transition-state theory on optB88-vdW//r²SCAN+rVV10 predicts that dichlorobis(cyclopentadienyl)hafnium adsorbed on a full inhibitor layer of aniline (bound by aniline + OH* → C6H6N* + H2O; 4.2 per nm²), less one molecule per cell, on amorphous HfO2 film surface with an areal OH density of 6.7/nm² (1.19 nm² of surface per supercell) (remark: not checked against measurements; one patch of a glass that a learned potential made; with estimated vibrations) has an Arrhenius parameter Ea of molecular desorption at 250 °C of 0.99 eV, a log10 of the molecular desorption rate constant in s⁻¹ at 150 °C of 5.8, a log10 of the molecular desorption rate constant in s⁻¹ at 250 °C of 8.1 and a log10 of the molecular desorption rate constant in s⁻¹ at 350 °C of 9.6.
rev-vdW-DF2//r²SCAN+rVV10 gives bis(ethylbenzene)molybdenum adsorbed on amorphous Al2O3 with 7.2 OH per nm² (2.22 nm² cell) (remark: not checked against measurements; one patch of a glass that a learned potential made; the slab has a lower form) an energy of molecular adsorption, with negative values meaning bound of -0.96 eV.